First-principles data

crystal	space group	system	method	remark	result
free-standing HfO₂ slab (parent phase: monoclinic P21/c, orientation: (1̄11), cation layers: 6)	-	2 Hf of the second cation layer replaced by Al, with 1 O vacancy, per 44 Å² cell, no adsorbates	r2SCAN+rVV10	not checked against measurements; the k-mesh can miss a band edge	IP (surface near the dopants) 6.56 eV; IP (far surface) 6.84 eV; electron affinity (EA) at the face closest to the dopants 2.26 eV; EA (far face) 2.54 eV; calculated VBM–CBM gap (counting any surface states) 4.30 eV
CH₂N(C)CH₂* → CH₂NC* + CH₂* on Ni-terminated δ-Ni₂Si(100) (lattice parameters b < a < c)	-	-	RPBE//rev-vdW-DF2	not checked against measurements	reaction energy relative to isolated adsorbed species, without coadsorbate interactions -0.62 eV
amorphous Al₂O₃ surface with an OH density of 7.2 nm⁻²	-	reaction Mo(CO)6 → Mo(CO)5* + CO at a full inhibitor layer of iodoethane (bound by EtI + H* → C2H5* + HI; 4.5 per nm²), less one molecule per cell,, surface cell area 1.11 nm²	rev-vdW-DF2//r2SCAN+rVV10	not checked against measurements; one patch of a glass that a learned potential made; the separated products may be too high; the slab has a lower form	reaction energy to the fully separated products, referenced to the separated reactants 0.71 eV
amorphous In-Ga-Zn oxide (In:Ga:Zn = 3:1:2)	-	O atom (bonded to 2 In and 1 Ga; 3.60 Å from the defect) at interstitial H (charge +1; as a hydroxyl; nearest metals Zn at 2.5 Å, In at 2.5 Å, Zn at 2.7 Å, In at 2.8 Å and Ga at 3.5 Å)	LAK on r2SCAN geometries	such values missed their lab check; a learned potential made the glass; includes a lasting rearrangement of the glass	C_Q (e²qQ/h) of ¹⁷O 4.89 MHz
breaking of the Si-N bond by HF₂⁻(aq) in SiN_x modeled as the cluster Si(NH₂)F₂-NHSiH₃	-	1 M etchant, 3 more waters treated explicitly, associative channel	ωB97M-V/SMD//B3LYP-D4	this method missed its lab check; ωB97M-V's Si-N barriers are far below those from measured etch rates	Gibbs free energy barrier at 25 °C (largest rise from the reactants or any preceding minimum) 32.9 kJ/mol; decadic logarithm of the Eyring–Polanyi rate per bond in s⁻¹ at 25 °C with etchant at 1 mol dm⁻³ 7.0
T-phase (P42/nmc) HfO₂ (101) film with 6 layers of metal ions and vacuum on both sides	-	indexed on a 3.6 × 3.6 × 5.2 Å cell, bare, doped with 1 Y for Hf and 1 interstitial H per 45 Å² cell, dopants in the outermost cation layer	one-shot HSE06 on r2SCAN+rVV10 orbitals and geometries	the same calculation in r2SCAN+rVV10 missed its lab check; the doped film is only metastable; the doped film is only metastable with the dopants in the middle	E_seg (vs. film center, negative = favorable) -2.311 eV per Y
β-Si₃N₄(0001) with 6.0 NH₂ and 6.0 NH per nm², after adsorbing 0.7 HCl per nm²	-	1.50 nm² supercell	RPBE//r2SCAN+rVV10	-	vacuum level offset between the modified and unmodified surfaces (modified minus unmodified), referenced to the bulk-like region of the slab 0.82 eV
alpha-quartz SiO₂	P3₂21	Fe atom occupying a Si lattice site, charge 0, spin 2, about C2 symmetry, nucleus: Si with 4 O at 1.61 to 1.62 Å, 3.13 Å from the atom with the most spin, mean of 2 alike	HSE06	the isotropic part lacks core polarization	A_iso(²⁹Si) -6.23 MHz; anisotropic HF interaction constant b for ²⁹Si (defined by A∥ = a + 2b) -0.89 MHz
Ge-doped InGaZnO₄ (R3m, 11.1% of Ga sites substituted, 1.4×10²¹ cm⁻³)	-	host crystal with unmixed Ga and Zn layers at its undoped r2SCAN lattice constants, regularly spaced neutral dopants, without spin-orbit effects	LAK on r2SCAN geometries	the same calculation in HSE06 missed its lab check	calculated band gap change of the undoped host at the same electron concentration in a jellium background 0.017 eV; optical bandgap increase of the undoped host with as many excess electrons in a homogeneous neutralizing background 1.343 eV; m*_opt (undoped host + jellium, same electron concentration) 0.465 m_0; unscreened plasma frequency of the undoped host with the same number of electrons in a jellium background 2.01 eV
clean (2×2) adatom-reconstructed Si(111) surface, with rest atoms, after uptake of 15.6 H atoms/nm²	-	1.53 nm² supercell	r2SCAN+rVV10	a rebuilt layer, which a real surface needn't reach; from a provisional projection	mean ICOHP of the intact Si–Si back bonds before modification, for surface Si bonded to 1 H of the added atoms -5.17 eV; ⟨ICOHP⟩ of intact Si–Si backbonds, after modification, surface Si with 1 added H -5.58 eV
gaseous Ru(EtCp)Me⁻	-	doublet, anion of: (ethylcyclopentadienyl)(methyl)ruthenium	r2SCAN-D4//ωB97X-D3(BJ)	a ground state's spin is unsure	relative electronic energy of the quartet state (doublet = 0) 0.19 eV
amorphous InGaZnO4 (cooled at 270 K/ps)	-	O atom (bonded to 1 In and 2 Ga; 3.64 Å from the defect) at an O vacancy holding two H (charge +2; as one H on metal and a hydroxyl; the missing O was bonded to 3 Zn; nearest metals Zn at 1.8 Å, Zn at 2.2 Å, Zn at 2.5 Å, Zn at 3.2 Å and In at 3.7 Å)	LAK on r2SCAN geometries	such values missed their lab check; a learned potential made the glass	C_Q (e²qQ/h) of ¹⁷O 4.22 MHz